According to r2SCAN+rVV10, an m-ZrO2 (-111) slab in vacuum (P21/c, 5 cation layers) (double-sided H2O adsorption, 6 per side per 44 Å² cell) (remark: not checked against measurements) has a mean surface M–(μ_3-O) bond distance of 2.13 angstrom, an average q_Bader of surface O bound to 3 cations of -1.32 e, a mean surface M–(μ_4-O) bond distance of 2.19 angstrom, an average q_Bader of surface O bound to 4 cations of -1.36 e, a ⟨dM–OH⟩ for 1-coordinate surface OH of 2.16 angstrom and a mean net Bader charge of OH attached to 1 cation at the surface of -0.69 e.
According to LDA on r2SCAN+rVV10 geometries, a substrate-free SnO2 film (tetragonal rutile, P42/mnm) with (100) orientation and 6 layers of cations (2×1 slab model with a 30 Å² cross section, 2 NH3 added to each of its two faces) (remark: not checked against measurements; sensitive to the arrangement of H) has a magnitude of the vacuum-level offset between the two faces of 0.00 eV.
According to r2SCAN+rVV10, a gain peak (mostly the antisymmetric deformation of CH3 bonded to C) in the infrared difference spectrum (after less before, reacting groups only, field normal to the surface, 20 cm-1 line width) of the step O-H* + Si(nPr)Cl3 → O-Si(nPr)Cl2* + HCl on amorphous SiO2 with 4.1 OH per nm² (1.5 nm² cell) (remark: not checked against measurements; one small patch, and a learned potential made the glass; the product may have lower forms) has an IR intensity increase ΔI per cell, as one line of the same peak height of 6.3 km/mol.
At the TASK on r2SCAN+rVV10 geometries level, 2H-WS2 (P63/mmc) with Ta on 3.12% of the W sites (5.7×10²⁰ cm⁻³) (bulk layered crystal, periodic array of neutral dopants, at the undoped r2SCAN+rVV10 lattice, no spin-orbit coupling) (remark: the same calculation in HSE06 missed its lab check) shows an optical effective mass of holes m*_opt of 0.750 m_e and a bare plasma energy of 1.03 eV.
At the ωB97M-V//r2SCAN+rVV10 level, the reaction GaCl3(g) + H* → GaCl2* + HCl(g) (exchange with a surface group; the two bonds swap partners) at a surface Ge atom on (2×1) phase of H-covered Ge(001) (slab model with a 2.56 nm² lateral cell) (remark: not checked against measurements; a lower path may exist) shows an Ea from the adsorbed state of 1.43 eV, a transition-state energy relative to the separated reactants of 0.61 eV, an energy barrier of the reverse surface reaction, from adsorbed products of 1.00 eV and an overall energy barrier including desorption (largest rise from any state to a later one) of 1.43 eV.
At the r2SCAN+rVV10//rev-vdW-DF2 level, the elementary step Ru(C2H5)(CO)2* + * → Ru(C2H5)(CO)* + CO* on Ru(10-15) (remark: this method puts whole depositions too far uphill) shows a reaction energy E_rxn, non-interacting separate adsorbates of -0.26 eV.
According to r2SCAN+rVV10, wz-AlN with a cation-site B concentration of 25% (fully relaxed, single Al36B12N48 SQS) has a mean net Bader charge of Al of 2.50 e, a mean net Bader charge of B of 2.21 e and a mean net Bader charge of N of -2.43 e.
According to r2SCAN, a Ga atom (bonded to 4 O; 3.74 Å from the defect) at interstitial H (charge -1; as a hydroxyl; nearest metals Ga at 2.6 Å, Ga at 2.6 Å, Zn at 3.1 Å, Zn at 3.1 Å and Zn at 3.2 Å) in amorphous InGaZnO4 cooled from the melt at 3 K/ps (remark: such values missed their lab check; a learned potential made the glass; metals trap two of the electrons, and in HSE06 such forms are almost never as stable as charge +1; includes a lasting rearrangement of the glass) has a C_Q (e²qQ/h) of ⁷¹Ga of 12.0 MHz and an asymmetry parameter η of the electric field gradient tensor of 0.05.
At the r2SCAN with HSE06 band edges level, a phosphorus dopant on a nitrogen site in wurtzite aluminum nitride [P6_3mc, no. 186] (remark: the host's gap may be too narrow) shows a trap level Et − Ev (+/0) of 1.15 eV and a trap depth Ec − Et (+/0) of 4.45 eV.
According to r2SCAN+rVV10, SiMe2Cl2 adsorbed on hydroxylated anatase TiO2(001), with 4.7 terminal OH per nm² (adsorbed as the whole molecule, 0.78 per square nanometre) (remark: the real surface's reconstruction is left out) has a deformation energy of the surface of 2.25 eV, a deformation energy of the adsorbate of 2.82 eV, an E_int between the deformed adsorbate and surface of -5.92 eV and a nonlocal dispersion contribution to the adsorption energy of -0.56 eV.
According to r2SCAN, an O dangling bond (backed by one Si) with added H near the interface of SiO2 on the polar faces of 4H-SiC (3.3 Å into the amorphous SiO2 from interface 1, the Si face, (0001), of 4H-SiC against SiO2) (remark: one site in one model; this method missed its lab check) has a bond length O-H (q = 0) of 0.968 angstrom, a harmonic O-H bond-stretching frequency, q = 0 of 3642 cm^-1, an anharmonic O–H stretch-mode frequency at charge state 0 of 3409 cm^-1, a harmonic O-D stretching-mode wavenumber in the 0 charge state of 2652 cm^-1 and an O-D local vibrational mode (LVM) frequency with anharmonic correction, charge state 0 of 2528 cm^-1.
At the RPBE//rev-vdW-DF2 level, Al(N(CH3)2)3 adsorbed on Al-terminated θ-CuAl2(001) (remark: the same calculation in rev-vdW-DF2 missed its lab check on binding energies) shows a Gibbs adsorption energy within the harmonic approximation at 200 °C and 10 Pa of 0.45 eV, a Gibbs adsorption energy within the harmonic approximation at 300 °C and 10 Pa of 0.76 eV and a Gibbs adsorption energy within the harmonic approximation at 400 °C and 10 Pa of 1.06 eV.
According to optB88-vdW//rev-vdW-DF2, CH2CHCHCH2 adsorbed on Ir(111) (slab area 1.03 × 10⁻¹⁴ cm² per cell) (remark: a forced packing, past saturation) has a mean adsorption energy per adsorbate at 4.8 per nm² (negative values mean binding) of -0.60 eV.
According to RPBE//r2SCAN+rVV10, the etch step F2(g) → F (on a further H) + F (on a further N), with the surface's N-H parted, which frees HF (the first reaction of F2 near the Si-N back bond of (*N)SiF3; once the site has reacted with 2 HF) on amorphous Si3N4 with 4.3 F and 4.3 NH per nm² (at a site with one Si that starts bonded to F at 1.57, F at 1.58, F at 1.58 and N at 1.67 Å, 1.16 nm² cell) (remark: not checked against measurements; one patch of a glass that a learned potential made; one site of one small amorphous model; the surface is metastable, as it has a lower form) has an adsorption energy E_ads before reaction (negative = exothermic) of 0.08 eV.
According to ωB97X-D3(BJ), gaseous Si(NMe2)2(OEt)⁺ (singlet, cation of: bis(dimethylamido)(ethoxo)silicon) has a Hirshfeld charge of the silicon atom of 0.67 e, a Hirshfeld group charge per coordinated dimethylamide of 0.14 e and a Hirshfeld charge on the ethoxy ligand of 0.04 e.
According to B2GP-PLYP-D3(BJ)//ωB97X-D3(BJ), the gas-phase dissociation GaBr3(SMe2) → GaBr3 + Me2S (remark: not checked against measurements) has a BDE at 0 K of 1.19 eV.